Computed values

According to DFT-HSE06, potassium bromate (KBrO3) (space group R3m, rhombohedral) has a computed Eg^dir of 5.19 eV.
According to DFT-HSE06, rubidium tin trichloride (RbSnCl3) (space group Pnma, orthorhombic) has a computed Eg^dir of 1.98 eV.
According to DFT-r2SCAN, CoCr5S8 (space group P2/m) has a largest local moment of 2.69 μ_B, a magnetic polarization J of 0.00 T and a min(E_non-FM) − EFM of -16 meV per magnetic atom.
According to DFT-HSE06, N4 Si1 Sr2 Ti1 (space group I-4, tetragonal) has a formation energy per atom of -1.2 eV atom⁻¹.
At the HSEsol level, As2 K2 Na1 Tl1 (space group Ibam, orthorhombic) shows a total magnetic moment per atom of 0.0 μB per atom.
According to r²SCAN+U, CoPt2O6 (space group P42/mnm) has a computed VBM–CBM gap of 0.0 eV.
According to DFT-r2SCAN, Au3 Sn3 Ti2 (space group Imm2, orthorhombic) has a density of 9.33 g cm⁻³, an E_compound − E_competing phases of 35 meV per atom, an atomization energy per atom of 3.96 eV atom⁻¹ and a N(EF) of 0.58 per eV per atom.
At the DFT-r2SCAN level, K2Nb3Tc3Se6 (space group P-6) shows a computed VBM–CBM gap of 0.8 eV.